Computed values

PET-MAD-S 1.6 (machine-learned potential) gives GaAlB2P4 (Cm) a K0 of 109 GPa.
DFT-PBEsol gives Au2PdIn (#119) a K0 of 155 GPa.
DFT-PBEsol gives Nb3W2Mo4 (#164) a K0 of 258 GPa.
PBEsol+D3 predicts that In3GaSe2S2 (#160) has a K0 of 39 GPa.
DFT-PBEsol predicts that Hf4GaP (I422) has a K0 of 145 GPa.
DFT-PBEsol gives Cd2SnSe3S (Cm) a K0 of 26 GPa.
DFT-PBEsol gives Pt2RhAl (P4/mmm) a K0 of 252 GPa.
PET-OMAD-S (machine-learned potential) gives MgP2 (#98) a K0 of 46 GPa.
DFT-PBEsol gives K3LuNb2O8 (#164) a K0 of 44 GPa.
DFT-PBEsol predicts that Pt7Pd (#225) has a K0 of 279 GPa.
DFT-PBEsol gives Cu2ZnSnS2TeSe (Cm) a K0 of 68 GPa.
MACE-MPA-0 (machine-learned potential) gives ZrTiNSe (#187) a K0 of 143 GPa.
PET-OMAD-S (machine-learned potential) predicts that YRuSi (#187) has a K0 of 113 GPa.
MACE-MPA-0 (machine-learned potential) gives Ba2ScAuO4 (#123) a K0 of 86 GPa.
DFT-PBEsol predicts that Mg2Sb2S4BrCl (#8) has a K0 of 38 GPa.
DFT-PBEsol predicts that Sn3NiN (#63) has a K0 of 103 GPa.
SevenNet-l3i5 (machine-learned potential) predicts that MgRh2PtB (#123) has a K0 of 188 GPa.
PET-OMAD-S (machine-learned potential) predicts that NbV2C2 (R-3m) has a K0 of 231 GPa.
PET-OMat-S (machine-learned potential) predicts that Ag3NbS2Se2 (Cmm2) has a K0 of 23 GPa.
PET-OMat-S (machine-learned potential) predicts that SrSiAs2 (I-42d) has a K0 of 43 GPa.
MACE-MPA-0 (machine-learned potential) gives Sr2IBr3 (P-4m2) a K0 of 27 GPa.
DFT (LDA) gives Na2LiTlI4 (Cmmm) a K0 of 22 GPa.
rVV10 predicts that NbW3S8 (#166) has a K0 of 49 GPa.
DFT-r2SCAN gives Ba2SrCa3Mg6 (#12) a K0 of 20 GPa.
DFT-PBEsol predicts that Ca2PdSe (R-3m) has a K0 of 49 GPa.
PET-OMat-S (machine-learned potential) predicts that InAl2SbAs2 (#8) has a K0 of 54 GPa.
MACE-MPA-0+D3(BJ) (machine-learned potential) predicts that AlSiO3 (#162) has a K0 of 141 GPa.
PET-OMat-S (machine-learned potential) gives CaPdP (#194) a K0 of 77 GPa.
DFT-PBEsol predicts that CuAg (#187) has a K0 of 136 GPa.
PET-OMat-S (machine-learned potential) gives Cd3Zn2Se2Te3 (#44) a K0 of 41 GPa.
PET-MAD-S 1.6 (machine-learned potential) predicts that Ga4AlP2N2Sb (Imm2) has a K0 of 98 GPa.
DFT-PBEsol gives Ta4TiW5 (#123) a K0 of 251 GPa.